{"compound": "Mn1 O6 V5", "space_group": "C2/m, no. 12", "method": "r²SCAN+U", "volume [Å³ per atom]": 10}
{"compound": "B4 La1 Ru4", "space_group": "P42/nmc, no. 137", "method": "DFT (r2SCAN)", "formation energy [eV per atom]": -0.4}
{"compound": "Co2 Cs5 F12", "space_group": "P2/m, no. 10", "method": "r²SCAN+U", "formation energy [eV per atom]": -2.6}
{"compound": "CsAgF4", "space_group": "C2/m", "method": "hybrid DFT (HSE06)", "theoretical least direct gap [eV]": 4.16}
{"compound": "Al1 B2 Cr3", "space_group": "Pmmn, no. 59", "method": "DFT (r2SCAN)", "density [g/cm³]": 5.73, "energy above competing phases [meV/atom]": 39, "cohesive energy [eV/atom]": 4.73, "states at Fermi level [per eV per atom]": 0.49}
{"compound": "Fe2 Nb1 O6 V1", "space_group": "R3, no. 146", "method": "DFT (r2SCAN)", "energy above competing phases [meV/atom]": 44}
{"compound": "Ir3 Rh1 S6", "space_group": "R3, no. 146", "method": "DFT (r2SCAN)", "density [g/cm³]": 8.84, "energy above competing phases [meV/atom]": -4, "cohesive energy [eV/atom]": 4.99}
{"compound": "F6 Gd1 La1", "space_group": "P-6m2, no. 187", "method": "DFT (r2SCAN)", "formation energy [eV per atom]": -4.4}
{"compound": "Cl6 Cs2 K1 Y1", "space_group": "Fm-3m, no. 225", "method": "r²SCAN+rVV10", "volume [Å³ per atom]": 34}
{"compound": "Co2 F1 O4 P1", "space_group": "C2/m, no. 12", "method": "r²SCAN+U+rVV10", "formation energy [eV per atom]": -2.0}
{"compound": "F1 Li1 Ra1 Se1", "space_group": "P4/nmm, no. 129", "method": "r²SCAN+rVV10", "magnetic moment [μB per atom]": 0.0}
{"compound": "Al2 Co1 Li2", "space_group": "I4/mmm, no. 139", "method": "DFT (PBE)", "formation energy [eV per atom]": -0.3}
{"compound": "Cl3 Ni1 Tl1", "space_group": "Pm-3m, no. 221", "method": "r²SCAN+rVV10", "shear modulus [GPa]": 29.7, "Young's modulus [GPa]": 75}
{"compound": "KCuS", "space_group": "P4/nmm", "method": "r²SCAN+rVV10", "magnetic moment [μB per atom]": 0.0}
{"compound": "Mo1 O2 Rb1", "space_group": "R-3m, no. 166", "method": "r²SCAN+U", "magnetic moment [μB per atom]": 0.0}
{"compound": "Ta1 W1", "space_group": "Pnma, no. 62", "method": "DFT (PBE)", "density [g/cm³]": 17.79, "energy above competing phases [meV/atom]": -4, "cohesive energy [eV/atom]": 8.33, "states at Fermi level [per eV per atom]": 0.82}
{"compound": "ordered CrI1.5Cl1.5", "space_group": "P1, no. 1", "method": "hybrid DFT (HSE06)", "theoretical least direct gap [eV]": 2.27}
{"compound": "C3 Co1 Ti4", "space_group": "P63/mmc, no. 194", "system": "double counting: fixed, kelvin: 600", "method": "PBEsol+DMFT at 600 K with a fixed double counting, paramagnetic", "paramagnet's gap by DMFT [eV]": 0.0, "mass enhancement by DMFT": 1.5, "electronic heat capacity coefficient γ by DMFT, per formula unit [mJ/(mol K²)]": 9.8, "paramagnet's largest lasting local moment along one axis by DMFT [μB]": 0.3, "largest instantaneous local moment along one axis by DMFT [μB]": 1.53}
{"compound": "F4 Li1 Mn1", "space_group": "P42/mmc, no. 131", "method": "r²SCAN+U", "remark": "the magnetic order is undecided", "largest atomic moment [μB]": 3.16, "magnetisation [T]": 0.32, "lead of parallel spins over the best other order [meV per magnetic atom]": 0.0}
{"compound": "LaPI", "space_group": "C2/m", "method": "r²SCAN+rVV10", "theoretical least direct gap [eV]": 0.88}
{"compound": "Cr1 O4 V2", "space_group": "I41/amd, no. 141", "method": "DFT (r2SCAN)", "formation energy [eV per atom]": -2.4}
{"compound": "HfNiBe4", "space_group": "P-6m2", "method": "DFT (r2SCAN)", "volume [Å³ per atom]": 11}
{"compound": "CsPO3", "space_group": "Pnma", "experimental value": "CsPO3 (phase not stated): formation enthalpy -296.7 kcal/mol (298 K)", "method": "r²SCAN+rVV10", "formation energy [eV per atom]": -2.5}
{"compound": "Lu1 Se2 Tl1", "space_group": "R-3m, no. 166", "method": "DD-r²SCANH with spin-orbit coupling", "excess of the least direct gap over the band gap by DD-r2SCANH [eV]": 1.18}
{"compound": "EuAlSiN3", "space_group": "P21", "method": "DFT (r2SCAN)", "density [g/cm³]": 5.69, "energy above competing phases [meV/atom]": -1, "cohesive energy [eV/atom]": 5.60}
{"compound": "Pd2 Rh2 V1", "space_group": "Cmcm, no. 63", "method": "DFT (r2SCAN)", "volume [Å³ per atom]": 14}
{"compound": "silver bismuth ditelluride (AgBiTe2)", "space_group": "Fd-3m, no. 227", "method": "r²SCAN+rVV10", "formation energy [eV per atom]": -0.2}
{"compound": "Sc2Ni2Ge", "space_group": "P4/mbm", "method": "a learned potential, on a structure that the potential relaxed and DFT didn't", "volume by a learned potential, on a structure that it relaxed and DFT didn't [Å³ per atom]": 15.57, "formation energy by a learned potential, on a structure that it relaxed and DFT didn't [eV per atom]": -0.586, "energy above rivals by a learned potential, on a structure that it relaxed and DFT didn't [meV per atom]": 136}
{"compound": "K2 Pt1 Sb2", "space_group": "Cmmm, no. 65", "method": "DFT (r2SCAN)", "volume [Å³ per atom]": 32}
{"compound": "Ba2 Co2 O5", "space_group": "Cc, no. 9", "method": "DFT (r2SCAN)", "theoretical least direct gap [eV]": 0.79}
{"compound": "monoclinic magnesium wolframate", "method": "DFT (PBE)", "magnetic moment [μB per atom]": 0.0}
{"compound": "Li1 Na9 O6 Rb2", "space_group": "Pm, no. 6", "method": "DFT (r2SCAN)", "formation energy [eV per atom]": -1.3}